| crystal | case | functional | remark | result |
|---|---|---|---|---|
| Si40C44H60 model of a-SiC:H at 42 at% H | reaction Si-H + H2O → Si-OH + H2 of one molecule with one Si-H bond, for a single 1.48 Å bond judged typical, the attacked silicon binding hydrogen at 1.48 Å and three carbon atoms at 1.87, 1.89 and 1.90 Å, the leaving hydrogen binding 1 Si | r2SCAN+rVV10 | the glass is a bond-switching model | ZPE correction to the energy of the unreacted molecule next to the bond (relative to the free gas and bare glass) 0.06 eV; reaction zero-point correction ΔZPE (vs. free gas and empty glass, by-product outgassed) -0.16 eV |
| DB_N (back bonds to two Si) near the Si(001)/SiO2 interface (nitrided SiO2) | 1.9 Å into the amorphous SiO2 from interface 2, total charge 0, reaction: N-H → bare N + H on a nearby anion | RPBE | one path at one site in one model; not checked against measurements | forward barrier height 2.95 eV; back-reaction barrier, Eb,rev 0.65 eV; reaction energy 2.30 eV |
| clean GaAs(110) | surface Ga atom (bonded to 3 As, and to Cl of the adsorbate; 0.5 Å below the adsorbate-free surface's top heavy atom) beside intact adsorbed HfCl4, coverage = 0.74/nm2 | PBEsol ΔSCF on r2SCAN+rVV10 geometries | its lab check passed, but had no case like this | XPS chemical shift of Ga 2p3/2 from the substrate component 0.19 eV |
| freestanding (111)-oriented HfO2 thin film 5 cation layers thick, cut from the ferroelectric orthorhombic Pca2_1 phase | 1 by 2 cell, polar axis c, positive face takes up 3 OH⁻ and negative face an equal number of H⁺ per 90 Å² cell | r2SCAN on r2SCAN+rVV10 geometries | not checked against measurements | E(parent bulk) − E(monoclinic P21/c bulk) 61.7 meV per cation |